Simulation summary

Ru(C6H6)(chd) adsorbed on Al-terminated RuAl(100) precovered with 22.3 Ru per nm² (1.61 nm² cell, chd: 1,3-cyclohexadiene) was studied in RPBE//rev-vdW-DF2 (remark: the same calculation in rev-vdW-DF2 missed its lab check on clean surfaces; the surface itself rearranges; an adsorbate's ring lies on the surface, and has nearly left its metal; it may split as it lands; the search may have missed a lower arrangement of the layer), where its E_ad (negative = bound) equals -3.87 eV.
adsorbed SiH3N(CH3)2 on the silicon-terminated (10-12) surface of TaSi2 already bearing 3.9 N(CH3)2 per square nanometer (simulation cell of 1.53 nm² in the surface plane) was studied in optB88-vdW//rev-vdW-DF2 (remark: the same calculation in rev-vdW-DF2 missed its lab check on clean surfaces; an adsorbed state may be short-lived; it may split as it lands), where its E_ad (negative = bound) equals -0.52 eV.
acetic acid adsorbed on GaN(10-10), with one NH2 on each top Ga and one H on each top N (coverage 1.01 per nm², intact) was studied in HSE06-D3//r2SCAN+rVV10 (remark: not checked against measurements; at best metastable, as a reacted form is lower in r2SCAN+rVV10), where its energy of adsorption, negative when adsorption is favorable equals -0.79 eV.
Within rev-vdW-DF2, the AlCl adsorbate on the CoAl(110) slab with mixed Al–Co termination and a pre-existing P adlayer of 5.5 atoms/nm² (simulation cell of 0.91 nm² in the surface plane) (remark: this method missed its lab check on clean surfaces) is found to have an E_ad (negative = bound) of -2.84 eV and a ΔE_ads relative to the clean surface (positive = weaker adsorption) of 0.16 eV.
Within r2SCAN+rVV10//rev-vdW-DF2, CH4 adsorbed on Al-terminated Al3Ta(110) precovered with 17.9 Ta per nm² (1.4 nm² cell) (remark: the same calculation in rev-vdW-DF2 missed its lab check on clean surfaces) is found to have an E_ad (negative = bound) of -0.42 eV.
Within RPBE-D3//r2SCAN+rVV10, iPrOH adsorbed on fluorinated monoclinic ZrO2(-111), with 18.0 F per nm² (not dissociated, surface concentration 0.75E14 cm-2) (remark: not checked against measurements; the surface is metastable, as it has a lower form; a bond of the surface opens) is found to have an energy of adsorption, negative when adsorption is favorable of -1.06 eV.
Within optB88-vdW//rev-vdW-DF2, HI* on I-precovered Ir(111), 5.8 I nm⁻² (simulation cell of 1.03 nm² in the surface plane) (remark: the same calculation in rev-vdW-DF2 missed its lab check on clean surfaces) is found to have an E_ad (negative = bound) of -0.86 eV.
Si3H8 adsorbed on Si-terminated IrSi(011) (axes b < a < c) precovered with 7.6 Cl per nm² (simulation cell of 1.57 nm² in the surface plane) was studied in rev-vdW-DF2 (remark: this method missed its lab check on clean surfaces), where its E_ad (negative = bound) equals -0.37 eV.
EtOH adsorbed on hydroxylated tetragonal SrTiO3(001), SrO-ended, with 3.3 OH that bridge two Sr and 3.3 lattice OH per nm² (not dissociated, surface concentration 0.83E14 cm-2) was studied in rev-vdW-DF2//r2SCAN+rVV10 (remark: not checked against measurements; the real surface's reconstruction is left out; the surface is metastable, as it has a lower form; at best metastable, as a reacted form is lower in r2SCAN+rVV10), where its energy of adsorption, negative when adsorption is favorable equals -0.99 eV.
Ti(NMe2)4 adsorbed on chlorinated rutile TiO2(110), with 2.6 terminal Cl and 2.6 bridging Cl per nm² (not dissociated, surface concentration 0.87E14 cm-2) was studied in HSE06-D3//r2SCAN+rVV10 (remark: not checked against measurements; the program warned about an electronic state; the gap nearly closes, so it's sensitive to the cell and method; depends on the slab's thickness), where its energy of adsorption, negative when adsorption is favorable equals -1.13 eV.
Within optB88-vdW//rev-vdW-DF2, adsorbed HCN on Pt(111) (remark: the same calculation in rev-vdW-DF2 missed its lab check) is found to have an E_ad (negative = bound) of -1.07 eV and a formation energy relative to CH4(g), NH3(g) and H2(g) of 2.03 eV.
AlI3 on Al/Ni-terminated NiAl(110) + 2.4 dmap/nm² precoverage (1.64 nm² cell, dmap: 1-dimethylamino-2-propoxide) was studied in rev-vdW-DF2 (remark: this method missed its lab check on clean surfaces; it may split as it lands; the layer has a lower arrangement that the search missed), where its E_ad (negative = bound) equals -1.58 eV.